DFT results

At the r2SCAN+D3(BJ) level, a two-dimensional structure of TaS$_{2}$ (R$\bar{3}$m, no. 166) (1 layer) shows a cleavage energy of 0.44 J/m2.
At the PET-OMAD-S+D3(BJ) (machine-learned potential) level, a two-dimensional structure of P-AuBr (4 layers) shows a cleavage energy of 0.49 J/m2.